Calculated properties

Crystal  Case  Theory  Remark  Result
bare Mo(110) surface  N atom (bonded to 2 C and Hf, and to Mo of the surface; one of 3 alike) of intact adsorbed Hf(NEt2)4, at a coverage of 0.65/nm²  RPBE ΔSCF on r²SCAN+rVV10 geometries  not checked against measurements  core-level N 1s binding-energy shift (relative to N bonded to 2 C and Hf in gaseous Hf(NEt2)4, after adding the adsorbate-free surface's work function) 0.60 eV
bare rutile TiO2(110)  N atom (in H3N2; bonded to 2 H and N, and to Ti of the surface) of the adsorbed product of the step N2H4 → NHNH2* + H* (N2H4 dissociates at a bond to H), coverage 0.87 per nm²  HSE06 ΔSCF on r²SCAN+rVV10 geometries  not checked against measurements; the product may have lower forms  N 1s XPS chemical shift referenced to the N atom bonded to N and 2 H in the free N$_2$H$_4$ molecule 0.50 eV
α-cristobalite SiO2(101) with 2.4 OSiMe3 and 2.4 OH per nm²  N atom (in a molecule with no bond to the surface; bonded to 2 H and N; accepting an H bond from O) of intact adsorbed N2H4, coverage 0.61 per nm²  PBEsol ΔSCF on r²SCAN+rVV10 geometries  not checked against measurements; one of several forms of this termination  N 1s XPS chemical shift referenced to the N atom bonded to N and 2 H in the free N$_2$H$_4$ molecule -1.03 eV
gallium nitride (GaN)  W in an interstitial position, charge 0, atom: N with 1 W at 1.81 Å and 2 Ga at 1.86 to 1.98 Å, 1.8 Å from the defect  HSE06 ΔSCF on r²SCAN geometries  such values missed their lab check; metastable, as the same atoms form a lower defect  ΔBE(N 1s) vs. defect-free bulk -0.65 eV